## CeRh₂B₂C (space group I4/mmm, #139)
DFT-r2SCAN results
elastic constant (C11): 297 GPa
elastic constant (C12): 166 GPa
elastic constant (C13): 152 GPa
elastic constant (C33): 325 GPa
elastic constant (C44): 34.9 GPa
elastic constant (C66): 142 GPa

## Sr₂Bi₂O₅ (space group P2₁/m, #11)
DFT-r2SCAN results
elastic constant (C11): 63.5 GPa
elastic constant (C12): 30.7 GPa
elastic constant (C13): 23.7 GPa
elastic constant (C22): 141 GPa
elastic constant (C23): 35.2 GPa
elastic constant (C33): 95.5 GPa